Simulation summary

the reaction Si2H6* → SiH3SiH2* + H* on Si-terminated tetragonal WSi2(112) precovered with 6.4 Br per nm², 1.24 nm² cell
functional: r²SCAN+rVV10//rev-vdW-DF2
remark: the same calculation in rev-vdW-DF2 missed its lab check on clean surfaces' barriers; the surface itself rearranges; the layer has a lower arrangement that the search missed; the saddle has no imaginary mode on a rigid slab; the saddle is mainly another motion than the bond's breaking
activation energy (Ea) relative to the adsorbed reactant state: 1.00 eV

zinc blende SiGe, nickel atom occupying a silicon lattice site (Ni_Si), alloy with ordered site occupancies, energetically preferred defect structure taken separately for each charge
functional: hybrid DFT (HSE06)
remark: the same atoms are lower as another defect; the spin is unsure; not checked against measurements
formation energy change ΔE_form of the defect in charge state 0 for a -1.5% hydrostatic change in cell volume: -32 meV
formation energy change ΔE_form of the defect in charge state 0 for a +1.5% hydrostatic change in cell volume: 28 meV
strain-induced change in formation energy of the defect in charge state 0, most favourable orientation, (001) biaxial strain of -2%: -176 meV
strain-induced change in formation energy of the defect in charge state 0, most favourable orientation, (001) biaxial strain of +2%: -104 meV
E_form(ε = +1%) − E_form(ε = 0), uniaxial σ ∥ [110], q = 0, lowest-energy orientation: -24 meV

beta-SiC, silicon interstitial (Siᵢ), 3C polytype, charge +3, spin 1/2, about C3v symmetry, nucleus: C with 4 Si at 1.87 to 1.89 Å, 6.45 Å from the atom with the most spin, mean of 6 alike
functional: DD-PBE0 on HSE06 geometries
remark: the cell is far too small for this state
A_iso(¹³C): 16.3 MHz
b(¹³C) (where A∥ = a + 2b): -0.01 MHz
Voronoi spin population of the atom: 0.003 electrons

monoclinic HfO₂, barium-copper pair (Ba_Hf–Cuᵢ), charge +1, spin 1, about C1 symmetry, nucleus: Ba with 8 O at 2.38 to 3.25 Å, part of the defect, 3.16 Å from the atom with the most spin
functional: r²SCAN on HSE06 geometries
¹³⁷Ba quadrupole coupling constant CQ: -128 MHz
Voronoi spin population of the atom: 0.025 electrons

amorphous In-Ga-Zn oxide (In:Ga:Zn = 1:4:1), O atom (bonded to 1 In and 2 Ga; to 3 Ga without the defect; 2.30 Å from the defect) at an O vacancy (charge +2; the missing O was bonded to 3 In and 1 Ga; nearest metals In at 2.4 Å, In at 2.5 Å, In at 2.5 Å, Ga at 2.5 Å and Ga at 3.2 Å)
functional: LAK on r²SCAN geometries
remark: such values missed their lab check; a learned potential made the glass; includes a lasting rearrangement of the glass
¹⁷O NMR quadrupolar coupling parameter C_Q: 5.64 MHz

amorphous In-Ga-Zn oxide (In:Ga:Zn = 1:1:4), Ga atom (bonded to 4 O; 3.60 Å from the defect) at an O vacancy (charge 0; the missing O was bonded to 2 In and 2 Zn; nearest metals In at 1.5 Å, Zn at 1.8 Å, Zn at 2.2 Å, Ga at 3.0 Å and In at 3.1 Å)
functional: HSE06 on r²SCAN geometries
remark: such values missed their lab check; a learned potential made the glass
⁷¹Ga quadrupolar coupling constant C_Q: -27.3 MHz

InSb [F-43m], in shear on (111) along [-1-12], other stresses relaxed
functional: DFT (r2SCAN)
In-Sb bond length (most elongated bond of this type) under a shear strain of 0%: 2.840 Å
In-Sb bond length (most elongated bond of this type) under a shear strain of 1.4%: 2.840 Å
In-Sb bond length (most elongated bond of this type) under a shear strain of 3.5%: 2.842 Å
In-Sb bond length (most elongated bond of this type) under a shear strain of 7%: 2.846 Å
In-Sb bond length (most elongated bond of this type) under a shear strain of 10.5%: 2.853 Å
In-Sb bond length (most elongated bond of this type) under a shear strain of 14%: 2.865 Å

RuAl [Pm-3m], Cd migration by the vacancy mechanism, on Al's site, paired with a vacancy of Al, rich limits set by the pure elements or spontaneous vacancies, ignoring other compounds
functional: optB86b-vdW on r²SCAN geometries
remark: the same calculation in r2SCAN missed its lab check; a structure wasn't relaxed in its final electronic state; an upper bound; the vacancy wasn't relaxed in its final electronic state; diffusion in real samples may be far faster
activation energy of diffusion with equilibrium vacancies, Ru-rich: 5.26 eV
activation energy of diffusion with equilibrium vacancies, Al-rich: 6.52 eV

C on Si's site near the interface of nitrided SiO2 on the polar faces of 4H-SiC, 1.9 Å into the amorphous SiO2 from interface 2, the C face, (000-1), of 4H-SiC against nitrided SiO2, at a site bonded to 4 O, Fermi level at the VBM of 4H-SiC, against graphite and Si
functional: HISS
remark: one site in one model; includes a wider rearrangement of the stack; its rebonding leaves an atom further out short of a bond; involves a charge that breaks a bond of the interface's own; not converged with the cell's size; not checked against measurements
defect formation energy E_f for q = -1: 8.97 eV
defect formation energy E_f for q = -2: 11.63 eV

the aqueous conversion of [Sc(H3SiO4)2(H2O)4]⁺ (octahedral, singlet, ligand bound by 2 O, protonated at O ×6) to [Sc(H3SiO4)2(H2O)5]⁺ (pentagonal bipyramidal, singlet, ligand bound by 2 O, protonated at O ×6), balanced by liquid water; ligand, in any protonation state: silicate
functional: r²SCAN-D4/SMD//B3LYP-D4 with no outer waters
remark: not checked against measurements
standard Gibbs free energy change at 25 °C: 14.1 kJ/mol

Sb_2 on unpassivated Si(100) p(2×2) (buckled-dimer reconstruction), lowest-energy structure found, unreacted with the surface
functional: r²SCAN+rVV10
remark: this method missed its lab check; the intact adatom is only metastable
binding energy per atom relative to isolated adatoms (positive = bound): 0.76 eV
ΔE for detaching one adatom to infinite separation on the surface: 1.51 eV

cubic diamond (C), platinum substitutional (Pt_C), M_tot = 0 μ_B at q = +2, M_tot = 1 μ_B at q = +1
functional: hybrid DFT (HSE06)
remark: such values missed their lab check
E(q = +2, Req of q = +1) − E(q = +2, Req of q = +2): 0.28 eV
mean number of phonons emitted (Huang–Rhys factor) on relaxing in charge state +2 from the charge +1 geometry: 9.2
ħω_eff, charge state q = +2, along the +2/+1 configuration coordinate: 30 meV
E(q = +1, Req of q = +2) − E(q = +1, Req of q = +1): 0.27 eV
mean number of phonons emitted (Huang–Rhys factor) on relaxing in charge state +1 from the charge +2 geometry: 9.1
ħω_eff, charge state q = +1, along the +2/+1 configuration coordinate: 29 meV

amorphous In-Ga-Zn oxide (In:Ga:Zn = 2:1:3), O atom (bonded to 1 In, 1 Ga and 1 Zn; 3.60 Å from the defect) at interstitial H (charge -1; as a hydroxyl; nearest metals Zn at 2.3 Å, Zn at 2.4 Å, Zn at 2.5 Å, Zn at 2.6 Å and In at 2.8 Å)
functional: LAK on r²SCAN geometries
remark: such values missed their lab check; a learned potential made the glass; metals trap two of the electrons, and in HSE06 such forms are almost never as stable as charge +1; includes a lasting rearrangement of the glass
¹⁷O NMR quadrupolar coupling parameter C_Q: -3.86 MHz

InAs(110) (bare), band of the antisymmetric deformation of CH3 bonded to Si (mixed with the antisymmetric deformation of CH3 bonded to N; 7 modes per cell) at the reacting site after the step SiMe3(NMe2) → SiMe3* + NMe2*, in-plane cell area of 1.6 nm²
functional: DFT (PBEsol)
remark: not checked against measurements; the product may have lower forms
IR intensity per cell with the field normal to the surface: 6.4 km/mol

MoCl₄(ads) → MoCl₃(ads) + Cl(ads) on Mo(110) at a C₂H₅ precoverage of 3.6 nm⁻², in-plane cell area 1.12 nm²
functional: harmonic transition-state theory on RPBE//rev-vdW-DF2
remark: it may split as it lands; may be too fast, as any rise to the separated fragments isn't counted; further bonds break past the saddle
log10 of the rate constant of the forward reaction in s⁻¹ at 200 °C: 13.0
log10 of the rate constant of the forward reaction in s⁻¹ at 300 °C: 13.1
log10 of the rate constant of the forward reaction in s⁻¹ at 400 °C: 13.1

wurtzite AlN [P63mc], Ag on Al's site, charge +1, spin 3/2, about C3v symmetry, nucleus: N with 4 Al at 1.88 to 1.89 Å, 4.78 Å from the atom with the most spin, mean of 3 alike
functional: hybrid DFT (HSE06)
isotropic hyperfine parameter A_iso of ¹⁴N: 0.73 MHz
¹⁴N dipolar HFCC A_dip (A∥ = A_iso + 2A_dip): 0.51 MHz
¹⁴N quadrupole coupling constant e²qQ/h: -0.05 MHz
Voronoi spin population of the atom: 0.025 electrons
net s-electron spin within the atom's projector augmented-wave sphere: 0.001 electrons
PAW-sphere p spin population of the atom: 0.018 electrons

diffusion of the Al vacancy along the coincidence interface of Al-terminated θ-CuAl2(001) with Ta-terminated WC-type TaN(0001), 3:15 lattice match, 15° rotation, strains of 0.1% and -3.7% in TaN
functional: DFT (PBEsol)
remark: the same calculation in r2SCAN missed its lab check; an idealized interface
Em along [010]: 1.03 eV
Em along [1̄00]: 1.03 eV
migration barrier along the easiest direction, referenced to bulk: 0.51 eV
migration barrier in the easiest direction minus the bulk's, plus the segregation energy: -0.41 eV

layered hexagonal (held flat) AlN with Fe on 8.33% of the cation sites, stress-free, one quasi-random Al44Fe4N48 cell
functional: HSE06 on r²SCAN+rVV10 geometries
remark: not checked against measurements
ΔE relative to wurtzite: 207.1 meV per formula unit

gas-phase abstraction Cu(P(CH3)3)(acac) + H → Cu(CH3C(O)CHC(CH2)O)(P(CH3)3) + H2, acac: acetylacetonate
functional: transition-state theory with Eckart tunneling on ωB97M-V//ωB97X-D3(BJ)
remark: not checked against measurements
base-10 logarithm of the limiting high-pressure rate constant k∞ in cm³ molecule⁻¹ s⁻¹ at 100 °C: -14.6
base-10 logarithm of the limiting high-pressure rate constant k∞ in cm³ molecule⁻¹ s⁻¹ at 200 °C: -13.8
base-10 logarithm of the limiting high-pressure rate constant k∞ in cm³ molecule⁻¹ s⁻¹ at 300 °C: -13.3
base-10 logarithm of the limiting high-pressure rate constant k∞ in cm³ molecule⁻¹ s⁻¹ at 400 °C: -12.8

InGaZnO₄ [#10], tin-vacancy pair (Sn_In–V_Zn), cation-ordered model, 6-fold O-coordinated In site, mean neighbour distance 2.19 Å, spin moment 1 μB at charge 0 and 0 μB at charge -1
functional: hybrid DFT (HSE06)
remark: one charge is never the lowest (negative U); the carrier changes its orbital on the way; such barriers missed their lab check, and real ones can be far lower
classical barrier for electron capture at charge state 0 (configuration-coordinate diagram): 0.10 eV
electron capture barrier from Marcus theory (initial charge state 0): 0.24 eV
Marcus-theory energy barrier to hole capture, initial charge -1: 0.02 eV

rutile SnO₂, palladium atom occupying a tin lattice site (Pd_Sn), charge +1, spin 1/2, about C2v symmetry, nucleus: Sn with 6 O at 2.06 to 2.13 Å, 4.84 Å from the atom with the most spin
functional: DD-PBE0 on HSE06 geometries
remark: the isotropic part lacks core polarization
a_iso(¹¹⁹Sn): 5.33 MHz
A_dip(¹¹⁹Sn) (A∥ = A_iso + 2A_dip): 0.15 MHz

gas-phase reaction MoOCl₄ + HBr → MoOBrCl₃ + HCl
functional: transition-state theory with Eckart tunneling on PW6B95-D3(BJ)//ωB97X-D3(BJ)
remark: the same calculation in ωB97M-V missed its lab check on rates
base-10 logarithm of the limiting high-pressure rate constant k∞ in cm³ molecule⁻¹ s⁻¹ at 100 °C: -18.6
base-10 logarithm of the limiting high-pressure rate constant k∞ in cm³ molecule⁻¹ s⁻¹ at 200 °C: -17.5
base-10 logarithm of the limiting high-pressure rate constant k∞ in cm³ molecule⁻¹ s⁻¹ at 300 °C: -16.7
base-10 logarithm of the limiting high-pressure rate constant k∞ in cm³ molecule⁻¹ s⁻¹ at 400 °C: -16.1

(Se_S–V_S) pair, both in one S plane, in free-standing trigonal-prismatic (2H) monolayer MoS₂
functional: r²SCAN+rVV10
remark: not checked against measurements
binding energy Eb (neutral pair from neutral constituents, > 0 is attractive): 0.01 eV

silver at the coincidence-lattice interface of iridium (111) with the (0001) face of β-phase Si₃N₄, substitutional on Ir (0.9 Å from the interface plane, one solute per 1.60 nm²), 25:3 commensurate cells, misorientation 30°, Si₃N₄ strains 3.2% and 3.2%
functional: DFT (r2SCAN)
remark: not checked against measurements; an idealized interface, with no sites tried inside the Si3N4
ΔE_seg (bulk Ir substitutional reference, negative = exothermic segregation): -1.21 eV